Computed values

Calculations on C11H17NO3 (space group P1) (-1.5% uniaxial strain along [001]) with HSE06+D3(BJ) (remark: doubtful) yield a m_e* of 4.20 m_0.
With LDA, we obtain for ordered Mo0.75W0.25O3 (space group Cm) (remark: doubtful) a m_e* of 0.87 m_0.
With PBEsol, we obtain for CrPtF6 (space group P-1) (on the lattice of CuPtF6) (remark: doubtful: the gap is so narrow that the bands may be inverted) a m_e* of 1.46 m_0.
Calculations on C4Br2F6Te (space group C2/c) with r²SCAN+D4 (remark: doubtful) yield a m_e* of 3.50 m_0.
With r2SCAN, we obtain for FeSbTe (space group P21/c) (+1.5% uniaxial strain along [100]) (remark: doubtful) a m_e* of 2.74 m_0.
With PBEsol, we obtain for ordered CdSe0.2Te0.8 (space group I-4) a m_e* of 0.05 m_0.
With SCAN+rVV10, we obtain for SrNiYTaO6 (space group F-43m) a m_e* of 0.71 m_0.
Calculations on CH3Cl3Sn (space group Pnma) (at 2 GPa) with LDA yield a m_e* of 0.64 m_0.
Calculations on HfTi2SiC4 (space group P3m1) with r2SCAN yield a m_e* of 0.68 m_0.
With rev-vdW-DF2, we obtain for La2GeI2 (space group R-3m) a m_e* of 0.36 m_0.
With rVV10, we obtain for α-O (space group C2/m) (at 4.5 GPa) a m_e* of 1.64 m_0.
With r²SCAN+D3(BJ), we obtain for C24H20Si (space group P-421c) (-1% biaxial strain in the (110) plane) (remark: doubtful: the cell isn't fully relaxed) a m_e* of 1.82 m_0.
Calculations on CaBeAsH (space group P3m1) (on the lattice of CaBePH) with PBEsol+D3(BJ) yield a m_e* of 0.68 m_0.
With TASK, we obtain for Pb2Sn2STe3 (space group Pmmm) a m_e* of 0.14 m_0.
Calculations on In2ScB2N5 (space group R3m) with PBEsol yield a m_e* of 0.25 m_0.
Calculations on InAlS2 (space group I-42d) with r2SCAN yield a m_e* of 0.41 m_0.